| Compound | System | Theory | Remark | Result |
|---|---|---|---|---|
| rutile GeO2 | Si(i) diffusion, path: the lowest for long-range travel along one line, charge +4 | PBEsol | not checked against measurements | E_mig 0.75 eV; activation volume for migration (positive when the barrier increases with pressure) -0.1 Å³; dE_m/dε for in-plane biaxial strain, (001) plane (ε > 0 in tension) 20 meV/%; slope of the hopping barrier versus tensile strain for uniaxial loading along [100] 5 meV/% |
| the aqueous cleavage of the Si-Si bond of SiF-Si at a corner of a ten-atom cage cut from silicon and capped with H, as on a (111) face (a cluster model of silicon) by OH⁻ | 3 further explicit waters, etchant at 1 mol/L, associative path | r2SCAN-D4/SMD//B3LYP-D4 | this method missed its lab check; no saddle was found, so a constrained structure stands in for it | Gibbs energy change from the separated reactants to transition state 2 (Si–Si bond scission) at 25 °C 8.5 kJ/mol |
| (110) surface of ZnF2 | ligand transfer F* + AlCl(CH3)2 → CH3* + AlFCl(CH3), which hands CH3 to a top Zn atom (originally bonded to 5 F), 1.65 nm² surface cell | HSE06-D3(BJ)//r2SCAN+rVV10 | r2SCAN+rVV10 missed its lab check on barriers; a higher saddle may lie on the way | activation energy from the adsorbed state 0.05 eV; ETS relative to the separated reactants -1.94 eV; reverse barrier height referenced to the adsorbed products 0.00 eV; overall barrier height with desorption, max(Ej − Ei) for state j after state i 2.31 eV |
| Ti on an outer site of S in free-standing monolayer TiS3 | - | dielectric-dependent range-separated hybrid r2SCAN | depends on the cell's size; such values missed their lab check | (0/-) CTL above the VBM 1.28 eV; (0/-) CTL below the CBM 0.22 eV; vacuum-aligned ε(0/-1) -4.74 eV |
| gas-phase ion-pair formation e⁻ + Hdmap → (CH3)2NCH2C(CH3)OH⁺ (rearranged) + H⁻ + e⁻ | parent molecule: 1-dimethylamino-2-propanol | B2GP-PLYP-D3(BJ)//ωB97X-D3(BJ) | not checked against measurements | thermodynamic threshold energy at 0 K 8.11 eV |
| bare C54-TiSi2(001) | C atom (bonded to 3 F and C; C-F 1.32 to 1.41 Å, C-C 1.52 Å) of intact adsorbed hexafluoroacetylacetone (enol), coverage 0.64 per nm² | PBEsol ΔSCF on r2SCAN+rVV10 geometries | its lab check passed, but had no case like this; the thin slab distorts; the surface is metastable, as it has a lower form | C 1s BE (vs. EF, one-point calibration to experiment) 291.99 eV |
| SiBrI3/TiSi(210) (Si termination, lattice parameters b < c < a) | - | optB88-vdW//rev-vdW-DF2 | the same calculation in rev-vdW-DF2 missed its lab check; an adsorbate has partly split; some starts fell apart, so it may be short-lived | chemisorption or physisorption energy (negative if bound) -2.52 eV; ΔEf [HBr(g)/SiH4(g)/HI(g)/H2(g) reference] -5.33 eV |
| Ca-Hf co-doped wurtzite Al0.75Sc0.25N with 8.33% Ca and 8.33% Hf on the cation sites | σ = 0, single SQS configuration, Al28Sc12Hf4Ca4N48 | r2SCAN+rVV10 | - | effective CN of Ca 4.0; average bond length lav of Ca 2.273 Å; effective CN of N 3.6; average bond length lav of N 1.960 Å |